Calculated properties

Crystal & Symmetry & Method & Result \\
\hline
Zr5NbRh4 & P4/mmm & DFT (r2SCAN) & field gradient Vzz (Nb) 10.1 ×10²¹ V/m²; field gradient's asymmetry (Nb) 0.00; quadrupole coupling size (Nb) 77.9 MHz; highest NQR line (Nb) 13.0 MHz \\
PrRhC2 & Amm2 & DFT (r2SCAN) & field gradient Vzz (Rh) 20.6 ×10²¹ V/m²; field gradient's asymmetry (Rh) 0.07; field gradient Vzz (C) -3.72 ×10²¹ V/m²; field gradient's asymmetry (C) 0.50 \\
Ac4 Ce1 N5 & I4, tetragonal & DFT (r2SCAN) & field gradient Vzz (Ac) -12.7 ×10²¹ V/m²; field gradient's asymmetry (Ac) 0.79 \\
RhSi (rhodium silicide) & P2_1/c, monoclinic & DFT (r2SCAN) & field gradient Vzz (Rh) 4.56 ×10²¹ V/m²; field gradient's asymmetry (Rh) 0.95; field gradient Vzz (Si) -2.97 ×10²¹ V/m²; field gradient's asymmetry (Si) 0.86 \\
Au2 Ba1 Sr4 & P2_1/m, monoclinic & DFT (r2SCAN) & field gradient Vzz (Ba) 4.82 ×10²¹ V/m²; field gradient's asymmetry (Ba) 0.25; quadrupole coupling size (Ba) 27.5 MHz; highest NQR line (Ba) 13.9 MHz \\
Ge2 Rh1 Y2 & P4/mbm, tetragonal & DFT (r2SCAN) & field gradient Vzz (Y) 1.82 ×10²¹ V/m²; field gradient's asymmetry (Y) 0.92; field gradient Vzz (Rh) -4.46 ×10²¹ V/m²; field gradient's asymmetry (Rh) 0.00; field gradient Vzz (Ge) -9.57 ×10²¹ V/m²; field gradient's asymmetry (Ge) 0.87 \\
N7 Th2 U2 & Fd-3m, cubic & DFT (r2SCAN) & field gradient Vzz (Th) -35.0 ×10²¹ V/m²; field gradient's asymmetry (Th) 0.00; quadrupole coupling size (Th) 2631 MHz; highest NQR line (Th) 789 MHz \\
lutetium cobaltite perovskite & Pnma, orthorhombic & r2SCAN+U & field gradient Vzz (Lu) -16.6 ×10²¹ V/m²; field gradient's asymmetry (Lu) 0.28; quadrupole coupling size (Lu) 1397 MHz; highest NQR line (Lu) 297 MHz; field gradient Vzz (Co) 1.67 ×10²¹ V/m²; field gradient's asymmetry (Co) 0.98 \\
C7H9N3S & P2_1/c, monoclinic & r2SCAN+rVV10 & field gradient Vzz (S) 21.7 ×10²¹ V/m²; field gradient's asymmetry (S) 0.44; quadrupole coupling size (S) 36.4 MHz; highest NQR line (S) 18.8 MHz \\
BaGa2TiO6 & C2/c & DFT (r2SCAN) & field gradient Vzz (Ba) -14.0 ×10²¹ V/m²; field gradient's asymmetry (Ba) 0.75; quadrupole coupling size (Ba) 79.8 MHz; highest NQR line (Ba) 43.5 MHz; field gradient Vzz (Ga) 8.06 ×10²¹ V/m²; field gradient's asymmetry (Ga) 0.91 \\
V4 W1 Zr1 & F-43m, cubic & DFT (r2SCAN) & field gradient Vzz (Zr) 0.00 ×10²¹ V/m²; field gradient Vzz (V) 2.26 ×10²¹ V/m²; field gradient's asymmetry (V) 0.00; quadrupole coupling size (V) 2.84 MHz; highest NQR line (V) 0.610 MHz; field gradient Vzz (W) 0.00 ×10²¹ V/m² \\
La1 Pd2 Sc1 Si2 & P-3m1, trigonal & DFT (r2SCAN) & field gradient Vzz (Si) 3.17 ×10²¹ V/m²; field gradient's asymmetry (Si) 0.00 \\
Sr7CaMn3Ti5O24 & Cm & r2SCAN+U & field gradient Vzz (Ca) 0.92 ×10²¹ V/m²; field gradient's asymmetry (Ca) 0.49; quadrupole coupling size (Ca) 0.904 MHz; highest NQR line (Ca) 0.189 MHz \\
C14H8Cl2CuO4 & P2_1/c, monoclinic & r2SCAN+rVV10 & field gradient Vzz (Cu) -5.44 ×10²¹ V/m²; field gradient's asymmetry (Cu) 0.81; quadrupole coupling size (Cu) 28.9 MHz; highest NQR line (Cu) 16.0 MHz; field gradient Vzz (Cl) 35.2 ×10²¹ V/m²; field gradient's asymmetry (Cl) 0.06 \\
Ni2 Se8 Ta11 & Pnnm, orthorhombic & DFT (r2SCAN) & field gradient Vzz (Ni) -2.33 ×10²¹ V/m²; field gradient's asymmetry (Ni) 0.59; quadrupole coupling size (Ni) 9.11 MHz; highest NQR line (Ni) 4.81 MHz \\
C1 N2 Yb1 & Pnma, orthorhombic & DFT (r2SCAN) & field gradient Vzz (C) -3.86 ×10²¹ V/m²; field gradient's asymmetry (C) 0.03 \\
Cu6AgGa6 & Immm & DFT (r2SCAN) & field gradient Vzz (Ag) -0.73 ×10²¹ V/m²; field gradient's asymmetry (Ag) 0.17 \\
In2 La2 Pd1 Pt3 & P3m1, trigonal & DFT (r2SCAN) & field gradient Vzz (Pd) 1.17 ×10²¹ V/m²; field gradient's asymmetry (Pd) 0.00; quadrupole coupling size (Pd) 18.7 MHz; highest NQR line (Pd) 5.62 MHz \\
Sn1 Ti4 Zn1 & Pmmn, orthorhombic & DFT (r2SCAN) & field gradient Vzz (Zn) 1.82 ×10²¹ V/m²; field gradient's asymmetry (Zn) 0.06; quadrupole coupling size (Zn) 5.37 MHz; highest NQR line (Zn) 1.61 MHz; field gradient Vzz (Sn) 10.5 ×10²¹ V/m²; field gradient's asymmetry (Sn) 0.74 \\
Ba2ScCmO6 & Fm-3m, cubic & DFT (r2SCAN) & field gradient Vzz (Ba) -1.11 ×10²¹ V/m²; field gradient's asymmetry (Ba) 0.00; quadrupole coupling size (Ba) 6.34 MHz; highest NQR line (Ba) 3.17 MHz; field gradient Vzz (Sc) 1.91 ×10²¹ V/m²; field gradient's asymmetry (Sc) 0.00 \\
double perovskite LiSm2IrO6 & - & DFT (r2SCAN) & field gradient Vzz (Li) 0.099 ×10²¹ V/m²; field gradient's asymmetry (Li) 0.86; quadrupole coupling size (Li) 0.096 MHz; highest NQR line (Li) 0.054 MHz \\
Ba2 Eu1 O8 V2 & R-3m, rhombohedral & DFT (r2SCAN) & field gradient Vzz (Ba) -15.7 ×10²¹ V/m²; field gradient's asymmetry (Ba) 0.00; quadrupole coupling size (Ba) 89.4 MHz; highest NQR line (Ba) 44.7 MHz; field gradient Vzz (Eu) -23.2 ×10²¹ V/m²; field gradient's asymmetry (Eu) 0.00 \\
Al1 Cu6 Y2 & P-3m1, trigonal & DFT (r2SCAN) & field gradient Vzz (Y) -0.65 ×10²¹ V/m²; field gradient's asymmetry (Y) 0.00; field gradient Vzz (Cu) 1.78 ×10²¹ V/m²; field gradient's asymmetry (Cu) 0.58; quadrupole coupling size (Cu) 9.47 MHz; highest NQR line (Cu) 4.99 MHz \\
Ag4 Sb1 Te2 & C2, monoclinic & r2SCAN+rVV10 & field gradient Vzz (Sb) 11.9 ×10²¹ V/m²; field gradient's asymmetry (Sb) 0.69; quadrupole coupling size (Sb) 156 MHz; highest NQR line (Sb) 43.4 MHz \\
Al2 Nb1 Ti3 & P-3m1, trigonal & DFT (r2SCAN) & field gradient Vzz (Nb) 4.05 ×10²¹ V/m²; field gradient's asymmetry (Nb) 0.00; quadrupole coupling size (Nb) 31.3 MHz; highest NQR line (Nb) 5.22 MHz; field gradient Vzz (Al) 0.71 ×10²¹ V/m²; field gradient's asymmetry (Al) 0.00 \\
NaBiSnS3 & P21/m & r2SCAN+rVV10 & field gradient Vzz (Na) 0.30 ×10²¹ V/m²; field gradient's asymmetry (Na) 0.31; quadrupole coupling size (Na) 0.759 MHz; highest NQR line (Na) 0.385 MHz; field gradient Vzz (Bi) 4.13 ×10²¹ V/m²; field gradient's asymmetry (Bi) 0.09 \\
Fe1 H2 Li2 O10 P2 V1 & P-1, triclinic & r2SCAN+U & field gradient Vzz (V) 8.13 ×10²¹ V/m²; field gradient's asymmetry (V) 0.68; quadrupole coupling size (V) 10.2 MHz; highest NQR line (V) 2.08 MHz; field gradient Vzz (H) 3.56 ×10²¹ V/m²; field gradient's asymmetry (H) 0.06 \\
MgRuSi4 & I4/mcm & DFT (r2SCAN) & field gradient Vzz (Mg) -2.78 ×10²¹ V/m²; field gradient's asymmetry (Mg) 0.00; quadrupole coupling size (Mg) 13.4 MHz; highest NQR line (Mg) 4.01 MHz; field gradient Vzz (Ru) 2.06 ×10²¹ V/m²; field gradient's asymmetry (Ru) 0.00 \\
Fe1 N1 Ni2 Rh1 & P4/mmm, tetragonal & DFT (r2SCAN) & field gradient Vzz (Fe) -3.47 ×10²¹ V/m²; field gradient's asymmetry (Fe) 0.00; field gradient Vzz (Ni) 2.02 ×10²¹ V/m²; field gradient's asymmetry (Ni) 0.19; quadrupole coupling size (Ni) 7.93 MHz; highest NQR line (Ni) 3.99 MHz \\
Ag1 Cs2 Np3 S8 & P1, triclinic & r2SCAN+rVV10 & field gradient Vzz (Ag) -3.34 ×10²¹ V/m²; field gradient's asymmetry (Ag) 0.75 \\
Li1 S2 Sn1 Tl1 & C2/m, monoclinic & r2SCAN+rVV10 & field gradient Vzz (Li) 0.035 ×10²¹ V/m²; field gradient's asymmetry (Li) 0.61; quadrupole coupling size (Li) 0.034 MHz; highest NQR line (Li) 0.018 MHz; field gradient Vzz (Tl) -10.2 ×10²¹ V/m²; field gradient's asymmetry (Tl) 0.84 \\
Hf1 Pd2 Y1 & P4/mmm, tetragonal & DFT (r2SCAN) & field gradient Vzz (Y) -7.38 ×10²¹ V/m²; field gradient's asymmetry (Y) 0.00; field gradient Vzz (Hf) 9.22 ×10²¹ V/m²; field gradient's asymmetry (Hf) 0.00; quadrupole coupling size (Hf) 752 MHz; highest NQR line (Hf) 161 MHz \\